## (110)-oriented monoclinic Mo6C5 surface in C2/m, 8.8 Å film
DFT (r2SCAN) results
density of states within about 0.2 eV of the Fermi energy: 0.411 states/eV per atom

## CoNiGeSi3 in R3m, (11-20) surface, 3.9 Å film
DFT (LDA) results
density of states within about 0.2 eV of the Fermi energy: 0.532 states/eV per atom

## orthorhombic FeCoB in Fmmm
DFT-PBEsol results
density of states within about 0.2 eV of the Fermi energy: 0.814 states/eV per atom
spin polarisation of the electronic states near the Fermi level: -19.01 %
largest on-site spin moment: 1.740 μB

## (010)-oriented β-WP2 surface, 5.6 Å film
DFT-PBE results
density of states within about 0.2 eV of the Fermi energy: 0.779 states/eV per atom

## CoPtSi4 in R-3m, (11-20) surface, 3.9 Å film
DFT-PBE results
density of states within about 0.2 eV of the Fermi energy: 0.489 states/eV per atom

## (110)-oriented fluorite-type CoSi2 surface in Fm-3m, 9.4 Å film
DFT-PBE results
density of states within about 0.2 eV of the Fermi energy: 0.546 states/eV per atom

## HfZr5N6 in C2/m, (010) surface, 9.6 Å film
DFT-PBE results
density of states within about 0.2 eV of the Fermi energy: 0.319 states/eV per atom

## fluorite-type PtSn2 in Fm-3m, (111) surface, 11.2 Å film
WC results
density of states within about 0.2 eV of the Fermi energy: 0.427 states/eV per atom

## NbMoS4 in Cm, sheet, 3 layers
DFT (r2SCAN) results
density of states within about 0.2 eV of the Fermi energy: 0.454 states/eV per atom

## (110)-oriented body-centered cubic K surface, 14.9 Å film
DFT-PBEsol results
density of states within about 0.2 eV of the Fermi energy: 0.903 states/eV per atom

## PdPt5Ge3 in Amm2, (010) surface, 11.8 Å film
DFT (LDA) results
density of states within about 0.2 eV of the Fermi energy: 0.306 states/eV per atom

## CoP, (001)-oriented slab, about 11 Å thick, with As for the outermost P
DFT-PBE results
density of states within about 0.2 eV of the Fermi energy: 0.455 states/eV per atom